Calculated properties

compound & space group & case & theory & remark & result \\
\hline
amorphous In-Zn-O with In:Zn = 1:5 & - & O atom (bonded to 3 Zn; 2.81 Å from the defect) at an O vacancy holding one H (charge +1; as H on metal; the missing O was bonded to 4 Zn; nearest metals Zn at 1.9 Å, Zn at 2.0 Å, Zn at 2.1 Å, Zn at 2.1 Å and Zn at 3.5 Å) & HSE06 on r2SCAN geometries & such values missed their lab check; a learned potential made the glass & oxygen-17 quadrupolar coupling C_Q 4.72 MHz \\
interstitial H near the interface of Al2O3 on In0.5Ga0.5As(110) & - & 8.0 Å into the In0.5Ga0.5As from interface 2, the lower (110) face of In0.5Ga0.5As against Al2O3, bonded to 1 As at charge +1, bonded to 1 Ga at charge -1 & HSE06 hybrid DFT & one site in one model & net spin moment, q = +1 0.00 Bohr magnetons; shortest interatomic distance from the H atom to a bonded neighbour, As, charge state +1 1.532 Å; intrinsic atomic orbital (IAO) partial charge of H in charge state +1 -0.04 e \\
HfC & Fm-3m & Mo migration by the vacancy mechanism, on Hf's site, paired with a vacancy of Hf & optB86b-vdW on r2SCAN geometries & not checked against measurements & vacancy–solute binding energy, positive for attraction 0.73 eV \\
Ta3N5 glass & - & reaction Ta-N + HCl → Ta-Cl + H-N of one molecule with one Ta-N bond, FS of the reaction at a single 1.92 Å bond chosen for low ETS, 5 N around the attacked Ta and 3 Ta around the leaving N, its other bonds at 104° and 141° to this one & r2SCAN+rVV10 & a learned potential made the glass; other bonds change too; the molecule falls apart with no barrier; the attacked bond doesn't fully break & net atomic charge on the attacked Ta (Bader) 2.55 e; Bader charge of the leaving nitrogen -1.54 e; net atomic charge of the molecule's Cl from Bader analysis -0.64 e; Bader charge of the transferred hydrogen 0.44 e \\
cluster of 3 Ir atoms on the 2×1-reconstructed Ge(100) surface with one H adsorbed on each dimer atom & - & most stable isomer identified, with any surface reaction & rev-vdW-DF2 & the same calculation in r2SCAN+rVV10 missed its lab check; it reacts with the surface, and a lower structure may well be missing & Eb = [n E_adatom/slab − E_cluster/slab − (n − 1) E_slab]/n 0.53 eV; formation energy per atom relative to the bulk metal 0.94 eV \\
amorphous Ga-Zn-O with Ga:Zn = 1:2 & - & O atom (bonded to 1 Ga and 3 Zn; 1.97 Å from the defect) at an O vacancy (charge +2; the missing O was bonded to 1 Ga and 3 Zn; nearest metals Ga at 2.1 Å, Zn at 2.3 Å, Zn at 2.4 Å, Zn at 2.5 Å and Zn at 3.2 Å) & HSE06 on r2SCAN geometries & such values missed their lab check; a learned potential made the glass & oxygen-17 quadrupolar coupling C_Q -4.20 MHz \\
surface reaction (CH3)2NNH2(ads) → N(CH3)2(ads) + NH2(ads) on CH2CHCH2-covered Ir(111) (2.9 CH2CHCH2 per nm²) & - & periodic surface cell of 1.03 square nanometres & harmonic transition-state theory on RPBE//rev-vdW-DF2 & the layer rearranges into a higher form than its reference, and a lower one may exist; any barrier to entering the layer is left out; may be too fast, as any rise to the separated fragments isn't counted & common logarithm of the reaction probability per surface collision from the gas phase at 300 °C, layer blocking not included -16.8 \\
Ta5N6 & P6_3/mcm, no. 193 & Na(i) diffusion & r2SCAN meta-GGA & - & sodium Bader net charge in the minimum-energy state 0.82 e; local magnetic moment on Na in the most stable configuration 0 Bohr magnetons; relaxation volume in the lowest-energy state 5.8 Å³; d_min(Na-N) in the lowest-energy configuration 2.21 Å \\